Calculated properties

We ran ωB97M-V/SMD//B3LYP-D4 on the intermediate in the aqueous cleavage of the Si-O bond of Si(OH)2F-OSiH3 (a cluster model of SiO2) by OH⁻ (3 further explicit waters, etchant at 1 mol/L, associative path; at this point: adduct) and found that its Si(central)–O(leaving) Wiberg index is 0.53, its IAO partial charge of the central Si is 1.90 e and its IAO partial charge of the leaving oxygen atom is -1.02 e. We ran ωB97M-V/SMD//B3LYP-D4 on the second intermediate in the aqueous cleavage of the Si-O bond of Si(OSiH3)2(OCH3)-OSiH3 (a cluster model of SiO2) by acid hydrolysis with H3O⁺ (3 further explicit waters, etchant at 1 mol/L, associative path; at this point: adduct) and found that its Si(central)–O(leaving) Wiberg index is 0.36, its IAO partial charge of the central Si is 1.88 e and its IAO partial charge of the leaving oxygen atom is -0.83 e. We ran ωB97M-V/SMD//B3LYP-D4 on the third intermediate in the aqueous cleavage of the Si-O bond of SiF3-OAs(OH)2 (a cluster model of arsenic-doped oxide) by HF2⁻ (3 further explicit waters, etchant at 1 mol/L, associative path; at this point: adduct) and found that its Si(central)–O(leaving) Wiberg index is 0.74, its IAO partial charge of the central Si is 2.02 e and its IAO partial charge of the leaving oxygen atom is -0.98 e. When the intermediate in the aqueous cleavage of the Si-O bond of Si(C2H5)(OH)2-OSiH3 (a cluster model of a low-k film or a silane's monolayer) by F⁻ (3 further explicit waters, etchant at 1 mol/L, associative path; at this point: adduct) is calculated with ωB97M-V/SMD//B3LYP-D4, the Si(central)–O(leaving) Wiberg index is 0.57, the IAO partial charge of the central Si is 1.79 e, the IAO partial charge of the leaving oxygen atom is -1.04 e and the Wiberg bond index of the newly formed Si–F bond is 0.39.